crystal & symmetry & case & functional & remark & specific surface energy [J m-2] & observed \\
\hline
Sn$_3$Pd$_2$RhY$_3$(10-10) surface & P-62m & 19.5-Å-thick slab & DFT-r2SCAN & - & 1.37 & - \\
Ga$_6$VTi$_5$(001) surface & Immm & 17.5-Å-thick slab & DFT-r2SCAN & - & 1.50 & - \\
Rh$_4$Ir$_5$(010) surface & Immm & 8.1-Å-thick slab & HISS & doubtful: it includes the strain energy of another functional's geometry & 3.25 & - \\
Ga2SbS4 & I4/m & (100) surface, 7.2 Å film & DFT-PBEsol & - & 0.20 & - \\
In$_3$Ti$_4$Hf$_2$(100) surface & C2/m & 6.9-Å-thick slab & DFT-PBEsol & - & 1.78 & - \\
CdTlAsBr$_6$(11-20) surface & P312 & 13.9-Å-thick slab & DFT-r2SCAN & - & 0.08 & - \\
PbCa$_2$(100) surface & Pnma & 18.4-Å-thick slab & PET-OMat-S+D3(BJ) (machine-learned potential) & - & 0.77 & - \\
TlCo$_2$Se$_2$(101) surface & I4/mmm & 3.6-Å-thick slab & DFT (LDA) & doubtful: it includes the strain energy of another functional's geometry & 0.80 & - \\
Ni$_3$Co(100) surface & Imm2 & 3.7-Å-thick slab & DFT-HSE06 & doubtful: it includes the strain energy of another functional's geometry & 1.60 & - \\
Au(100) surface & C2/m & 8.9-Å-thick slab & DFT-PBEsol & - & 1.13 & Au (fcc, Fm-3m): mean surface energy 1.4 J/m² \\
Al$_3$Ni$_3$PtCo(110) surface & P4mm & 10.0-Å-thick slab & DFT-r2SCAN & - & 1.98 & - \\
BaPdGe2 & R-3m & (11-20) surface, 6.4 Å film & DFT-PBEsol & - & 0.81 & - \\